Simulation summary

| compound | space group | system | functional | remark | result |
|---|---|---|---|---|---|
| aminated monoclinic HfO2(001) with 3.8 bridging NH2 and 3.8 bridging OH per nm² | - | band of the antisymmetric N-H stretch of weakly hydrogen-bonded NH2 bonded to two Hf (one mode per cell) at the reacting site after the step N-H* + MoO2Cl2 → N-MoO2Cl* + HCl, in-plane cell area of 1.1 nm² | rev-vdW-DF2 | the product may have lower forms | mean bond distance of the stretching bonds 1.026 Å |
| bare tetragonal SrTiO3(001), TiO2-ended | - | ordered monolayer of the thiol C18H38S (R-SH → RS* + H*, R = octadecyl, H* on a surface anion), 3.3 molecules per nm², 1 per cell | rev-vdW-DF2 | this kind of calculation missed its lab check | height of the monolayer's topmost atom above that of the uncoated surface, excluding hydrogen atoms 15.2 Å |
| GaN(10-10) surface with each top-layer Ga capped by one NH2 and each top-layer N by one H | - | band of the bend of NH bonded to three Ga (the higher in wavenumber of 2 such; one mode per cell) at the reacting site before the step N-H* + HfCl4 → N-HfCl3* + HCl, in-plane cell area of 1.0 nm² | PBEsol | - | harmonic frequency 1036 cm^-1 |
| hexagonal La2O3 | P-3m1 | C on O's site, net spin 1 μB at charge -1 and 0 μB at charge -2 | HSE06 | such values missed their lab check | relaxation energy in charge state -1, from the equilibrium geometry of charge state -2 0.73 eV; Huang–Rhys factor in charge state -1, starting from the geometry of charge state -2 21; effective phonon energy at charge -1, -1/-2 configuration coordinate 27 meV; relaxation energy in charge state -2, from the equilibrium geometry of charge state -1 0.73 eV; Huang–Rhys factor in charge state -2, starting from the geometry of charge state -1 21; effective phonon energy at charge -2, -1/-2 configuration coordinate 27 meV |
| Si-O bond breaking by HF(aq) in SiO2 modeled as a Si(OH)2F-OSiH3 cluster | - | 6 extra explicit H2O, [etchant] = 1 M, associative alternative to the lowest pathway found | ωB97M-V/SMD//B3LYP-D4 | this method missed its lab check | largest free energy barrier at 25 °C measured from the reactants or any preceding minimum 34.3 kJ mol⁻¹ |
| interstitial H in amorphous In-Hf oxide (In:Hf = 5:1) | - | charge -1, as a hydroxyl whose O is bonded to In at 2.25 Å, In at 2.31 Å, In at 2.36 Å, with the next O 1.96 Å from H | r2SCAN | a learned potential made the glass; this method's wavenumbers just missed their lab check | harmonic O-H stretching frequency 3538 cm^-1; interatomic distance of the O–H bond 0.976 Å; Q_B(H) 0.59 e |
| solution-phase reaction H2O + Zn(OH)(SeH)(H2O)2 → Zn(OH)2(H2O)2 + SeH2 (solvent: water) | - | un-ionized molecules at 1 M in pure water, without explicit solvation | ωB97M-V/C-PCM//B3LYP-D4 | checked against only a few measurements | G(products) − G(reactants) at 25 °C 69.5 kJ mol⁻¹ |
| Si | - | defect pair of sulfur on a lattice site and platinum on a lattice site, charge -1, spin 1/2, about Cs symmetry, nucleus: Si with 4 Si at 2.36 to 2.39 Å, 4.03 Å from the atom with the most spin, mean of 2 alike | PBEsol on HSE06 geometries | this charge is never the stable one; rough, as it's sensitive to the k-mesh; the isotropic part lacks core polarization | isotropic hyperfine interaction with the ²⁹Si nucleus -4.30 MHz; anisotropic HF interaction constant b for ²⁹Si (defined by A∥ = a + 2b) -2.10 MHz |